Calculations on Bi2Cl8Mg3S2 [C2/m, no. 12] with SevenNet-l3i5+D3(BJ) (machine-learned potential) yield a ΔEf of -1.28 eV atom⁻¹.
With PBEsol, we obtain for Al2Ru [P4/mmm, no. 123] a ΔEf of -0.47 eV atom⁻¹.
Calculations on Au5BiSn4 [P3m1, no. 156] with BEEF-vdW yield a ΔEf of -0.02 eV atom⁻¹.
With PBEsol+D3(BJ), we obtain for I4Li2Mg [Cmmm, no. 65] (remark: doubtful: it includes the strain energy of another functional's geometry) a ΔEf of -1.51 eV atom⁻¹.
Calculations on Ag2CoAl3 [P4/mmm] with MACE-MPA-0 (machine-learned potential) yield a ΔEf of -0.22 eV atom⁻¹.
Calculations on Li2RaSe4Ti [I-42m, no. 121] with PBEsol yield a ΔEf of -1.35 eV atom⁻¹.
Calculations on As3Ga2In4N3 [P-4m2, no. 115] with PBEsol yield a ΔEf of 0.03 eV atom⁻¹.
Calculations on BiClH2I3Sc [P3m1, no. 156] with MACE-MPA-0+D3(BJ) (machine-learned potential) yield a ΔEf of -0.92 eV atom⁻¹.
With HSE06, we obtain for F5K2NaOZr [I4mm, no. 107] a ΔEf of -3.25 eV atom⁻¹.
Calculations on CrMnNi6 [P4/mmm, no. 123] with GAM (remark: doubtful: it includes the strain energy of another functional's geometry) yield a ΔEf of -0.02 eV atom⁻¹.
Calculations on CaOSr3 [Pm-3m, no. 221] with PBEsol yield a ΔEf of -0.96 eV atom⁻¹.
With optB86b-vdW, we obtain for Au6SbTa [P4/mmm, no. 123] (remark: doubtful: it includes the strain energy of another functional's geometry) a ΔEf of 0.10 eV atom⁻¹.
With BEEF-vdW, we obtain for Ba2CoLaO6 [Fm-3m, no. 225] (remark: doubtful: it includes the strain energy of another functional's geometry) a ΔEf of -2.30 eV atom⁻¹.
With r²SCAN, we obtain for GeO2S2Sr2 [C2/m, no. 12] a ΔEf of -2.08 eV atom⁻¹.
Calculations on Hg2Se4Si [I-42m, no. 121] with SG4 yield a ΔEf of -0.29 eV atom⁻¹.
With WC, we obtain for HfO6PtSr2 [Fm-3m, no. 225] a ΔEf of -2.54 eV atom⁻¹.
Calculations on Ga3LaNi [I4mm, no. 107] with PBEsol yield a ΔEf of -0.66 eV atom⁻¹.
With r²SCAN, we obtain for Ag2FeS4Tl [I-4, no. 82] a ΔEf of -0.30 eV atom⁻¹.
Calculations on CsS2Sc [P63/mmc, no. 194] with LAK (remark: doubtful: it includes the strain energy of another functional's geometry) yield a ΔEf of -2.00 eV atom⁻¹.
Calculations on Ba2S3Sr [P-3m1, no. 164] with RPA@r²SCAN yield a ΔEf of -2.51 eV atom⁻¹.
With OFR2, we obtain for Ti5In4Ge [P4/mmm] (remark: doubtful: it includes the strain energy of another functional's geometry) a ΔEf of -0.28 eV atom⁻¹.
Calculations on NbSe8W3 [Pmm2, no. 25] with r²SCAN+D3(BJ) yield a ΔEf of -0.70 eV atom⁻¹.
Calculations on C56H62Si2 [P-1, no. 2] with LDA (remark: doubtful: it includes the strain energy of another functional's geometry) yield a ΔEf of -0.07 eV atom⁻¹.
Calculations on AuCaGa [Pnma, no. 62] with MS-PBEl (remark: doubtful: it includes the strain energy of another functional's geometry) yield a ΔEf of -0.76 eV atom⁻¹.
With HSE06, we obtain for Mg2ZrTaN4 [Imma] (Imma order with 46% unlike pairs) (remark: doubtful: it includes the strain energy of another functional's geometry) a ΔEf of -1.30 eV atom⁻¹.
Calculations on CNO2Ti4 [P4/mmm, no. 123] with r²SCAN yield a ΔEf of -2.09 eV atom⁻¹.
With HSE06, we obtain for Sr2CaNSb [Imma] (remark: doubtful: it includes the strain energy of another functional's geometry) a ΔEf of -1.04 eV atom⁻¹.
Calculations on MnIr2Al4 [R-3m] with LDA yield a ΔEf of -0.68 eV atom⁻¹.
With HSE06, we obtain for Co3Ge4Pt [C2/m, no. 12] a ΔEf of -0.06 eV atom⁻¹.
Calculations on Al7Cu2Nb2Ta [Cm, no. 8] with SevenNet-0 (machine-learned potential) yield a ΔEf of -0.30 eV atom⁻¹.
Calculations on Al4Co2RhRu [I4/mmm, no. 139] with RPA@r²SCAN yield a ΔEf of -0.71 eV atom⁻¹.
With PBEsol, we obtain for Pd3Te8 [R-3] a ΔEf of -0.28 eV atom⁻¹.